Computed values

* amorphous mixed oxide of indium, gallium and zinc in the atomic proportions 3:2:1, O atom (bonded to 2 In and 1 Zn at 1.92 to 2.11 Å), quenched structure 3, no defects: LAK on r2SCAN geometries (remark: such values missed their lab check; a learned potential made the glass) ¹⁷O quadrupolar coupling constant C_Q 3.30 MHz
* amorphous Ga-Zn mixed oxide with a molar Ga-to-Zn ratio of 2:1, O atom (bonded to 3 Ga; 3.56 Å from the defect) at an O vacancy (charge +2; the missing O was bonded to 2 Ga and 1 Zn; nearest metals Zn at 1.9 Å, Ga at 1.9 Å, Ga at 3.0 Å, Zn at 3.3 Å and Ga at 3.5 Å): HSE06 on r2SCAN geometries (remark: such values missed their lab check; a learned potential made the glass) ¹⁷O quadrupolar coupling constant C_Q 5.68 MHz
* amorphous In-Ga-Zn oxide (In:Ga:Zn = 2:1:2), O atom (bonded to 1 In, 1 Ga and 2 Zn; 3.38 Å from the defect) at an O vacancy (charge +2; the missing O was bonded to 2 In and 1 Zn; nearest metals In at 2.3 Å, Zn at 2.6 Å, Zn at 2.8 Å, In at 2.9 Å and Zn at 3.2 Å): HSE06 on r2SCAN geometries (remark: such values missed their lab check; a learned potential made the glass) ¹⁷O quadrupolar coupling constant C_Q 2.30 MHz
* amorphous Ga-Zn mixed oxide with a molar Ga-to-Zn ratio of 1:5, O atom (bonded to 4 Zn; 3.32 Å from the defect) at interstitial H (charge +1; as a hydroxyl; nearest metals Zn at 2.4 Å, Zn at 2.6 Å, Zn at 3.1 Å, Ga at 3.1 Å and Zn at 3.1 Å): HSE06 on r2SCAN geometries (remark: such values missed their lab check; a learned potential made the glass) ¹⁷O quadrupolar coupling constant C_Q 3.30 MHz
* InGaZnO4 in the amorphous state, O atom (bonded to 2 Ga and 1 Zn; 3.01 Å from the defect) at an O vacancy (charge +2; the missing O was bonded to 1 In, 1 Ga and 2 Zn; nearest metals Zn at 1.9 Å, Ga at 2.0 Å, Zn at 2.4 Å, In at 2.5 Å and Ga at 3.2 Å): LAK on r2SCAN geometries (remark: such values missed their lab check; a learned potential made the glass) ¹⁷O quadrupolar coupling constant C_Q 5.76 MHz
* Ga2O3 in the amorphous state, O atom (bonded to 3 Ga; 2.72 Å from the defect) at an O vacancy with one H 2.5 Å away (charge -1; as H on metal; the missing O was bonded to 3 Ga; the metals nearest to the vacant site are Ga at 1.1 Å, Ga at 1.6 Å, Ga at 2.5 Å, Ga at 3.1 Å and Ga at 3.4 Å): DFT-r2SCAN (remark: such values missed their lab check; a learned potential made the glass; metals trap two of the electrons) ¹⁷O quadrupolar coupling constant C_Q 6.51 MHz, asymmetry parameter of the nuclear quadrupole interaction 0.33
* amorphous In-Ga-Zn oxide (In:Ga:Zn = 1:4:1), O atom (bonded to 1 In and 2 Ga; 2.76 Å from the defect) at an O vacancy (charge +2; the missing O was bonded to 1 In, 1 Ga and 1 Zn; nearest metals Ga at 2.4 Å, Zn at 2.6 Å, In at 2.6 Å, Ga at 2.8 Å and Ga at 2.9 Å): DFT-r2SCAN (remark: such values missed their lab check; a learned potential made the glass) ¹⁷O quadrupolar coupling constant C_Q 5.73 MHz, asymmetry parameter of the nuclear quadrupole interaction 0.27
* amorphous In-Ga oxide (In:Ga = 1:5), O atom (bonded to 1 In and 3 Ga; 2.41 Å from the defect) at interstitial H (charge -1; as a hydroxyl; nearest metals Ga at 2.5 Å, In at 2.7 Å, Ga at 2.7 Å, Ga at 2.9 Å and Ga at 2.9 Å): LAK on r2SCAN geometries (remark: such values missed their lab check; a learned potential made the glass; metals trap two of the electrons, and in HSE06 such forms are almost never as stable as charge +1; the sign means little, as η is near 1) ¹⁷O quadrupolar coupling constant C_Q 2.12 MHz
* amorphous Ga-Zn oxide (Ga:Zn = 5:1), O atom (bonded to 2 Ga and 1 Zn; 2.93 Å from the defect) (the lower in coupling of 2 such) at an O vacancy with one H 2.4 Å away (charge -1; as H on metal; the missing O was bonded to 3 Ga; the metals nearest to the vacant site are Ga at 1.5 Å, Ga at 1.7 Å, Ga at 2.1 Å, Ga at 3.1 Å and Zn at 3.4 Å): DFT-r2SCAN (remark: such values missed their lab check; a learned potential made the glass; metals trap two of the electrons) ¹⁷O quadrupolar coupling constant C_Q 4.54 MHz, asymmetry parameter of the nuclear quadrupole interaction 0.25
* amorphous Ga-Zn mixed oxide with a molar Ga-to-Zn ratio of 1:2, O atom (bonded to 2 Ga and 1 Zn; 3.09 Å from the defect) at interstitial H (charge -1; as H on metal; nearest metals Ga at 1.6 Å, Ga at 2.4 Å, Zn at 3.0 Å, Zn at 3.2 Å and Zn at 3.3 Å): DFT-r2SCAN (remark: such values missed their lab check; a learned potential made the glass; usually not the lowest form at this charge; includes a lasting rearrangement of the glass) ¹⁷O quadrupolar coupling constant C_Q 5.82 MHz, asymmetry parameter of the nuclear quadrupole interaction 0.29
* amorphous In-Zn oxide (In:Zn = 2:1), O atom (bonded to 4 In at 2.14 to 2.25 Å), defect-free, quenched sample 5: LAK on r2SCAN geometries (remark: such values missed their lab check; a learned potential made the glass) ¹⁷O quadrupolar coupling constant C_Q -2.18 MHz
* amorphous mixed oxide of indium, gallium and zinc in the atomic proportions 2:1:3, O atom (bonded to 1 Ga and 3 Zn; 2.79 Å from the defect) at interstitial H (charge -1; as H on metal; nearest metals Ga at 1.6 Å, In at 2.1 Å, In at 2.9 Å, Zn at 3.4 Å and Ga at 3.7 Å): HSE06 on r2SCAN geometries (remark: such values missed their lab check; a learned potential made the glass; usually not the lowest form at this charge; includes a lasting rearrangement of the glass) ¹⁷O quadrupolar coupling constant C_Q -2.70 MHz